First-principles data

α-cristobalite SiO2(101) with 4.9 single silanols per nm², band of the antisymmetric Hf-O stretch of OH bonded to Hf (mixed with the bend of OH bonded to Hf; one mode per cell) at the reacting site before the step O-Hf(C5H5)(OH)2* + H2O → O-Hf(OH)3* + CpH (earlier: HfCp(NMe2)3 binds at O-H and loses NMe2 as HNMe2, then H2O replaces the grafted group's NMe2 with OH, releasing HNMe2 (twice)), 1.6 nm² cell; PBEsol (remark: such values missed their lab check in r2SCAN+rVV10); harmonic wavenumber 581 cm-1